First-principles data

G0W0@ωB97X-D3(BJ)//ωB97X-D3(BJ) gives gaseous Mn(MeCp)(CO) (name: carbonyl(methylcyclopentadienyl)manganese) (remark: not checked against measurements) a binding energy of the occupied level numbered 1 from the HOMO, degenerate sets counted once of 6.3 eV, a binding energy of the occupied level numbered 2 from the HOMO, degenerate sets counted once of 7.6 eV, a binding energy of the occupied level numbered 3 from the HOMO, degenerate sets counted once of 8.0 eV, a binding energy of the occupied level numbered 4 from the HOMO, degenerate sets counted once of 8.7 eV, a binding energy of the occupied level numbered 5 from the HOMO, degenerate sets counted once of 8.9 eV and a binding energy of the occupied level numbered 6 from the HOMO, degenerate sets counted once of 9.5 eV.
r2SCAN with HSE06 band edges predicts that B on N's site in InAl7N8 in Cm (an ordered alloy, on the 2a site with 4 Al neighbours at a mean 1.94 Å) (remark: a charge may not be stable; an unsure finite-size correction; the host's gap may be too narrow) has a (6+/4+) level relative to the valence band maximum of 0.29 eV and a (6+/4+) level's depth below the conduction band minimum of 4.24 eV.
r2SCAN+rVV10 predicts that a bilayer of MoSiGeN4 (N-Si-N-Mo-N-Ge-N from the bottom) on WSi2N4 sliding from AbBcBbA BaAcAaB to AbBcBbA CbBaBbC stacking (site order bottom to top, uppercase = anion, coherently strained layers) (remark: not checked against measurements) has an in-plane lattice constant of 2.917 angstrom, an in-plane biaxial strain of the WSi2N4 layer of 0.76 %, a biaxial strain of the MoSiGeN4 (N-Si-N-Mo-N-Ge-N from the bottom) layer of -0.85 %, an absolute electrostatic potential step across an isolated MoSiGeN4 layer on this lattice of 0.576 V, a change in the potential step ΔV = V(vacuum above) − V(vacuum below) of 0.8 mV and a reversible 2D polarisation P⊥ (half the absolute change in perpendicular dipole moment per unit area) of 0.003 pC/m.
r2SCAN+rVV10 gives a bilayer of HfSSe (Se-Hf-S from the bottom) on HfSSe (S-Hf-Se from the bottom) sliding from AbC AcB to AbC BaC stacking (stacking listed bottom to top, anions in uppercase) (remark: not checked against measurements) a shear domain wall energy (Frenkel-Kontorova model) of 0.688 eV/nm, a γDW (tensile, Frenkel-Kontorova) of 1.079 eV/nm and a tensile domain wall width (Frenkel-Kontorova model) of 7.39 nm.